Calculations on the reaction Hthd → thd* + H* (by O-H scission, opening one of the surface's Si-O bonds; Hthd = 2,2,6,6-tetramethyl-3,5-heptanedione (enol)) on amorphous SiO2 with 4.1 OH per nm² (1.45 nm² cell) with r²SCAN+rVV10 (remark: this method missed its lab check on barriers; one patch of a glass that a learned potential made; the slab has a lower form) yield an activation barrier (from the adsorbed state) of 1.38 eV and a transition-state energy (relative to the separated reactants) of 0.12 eV.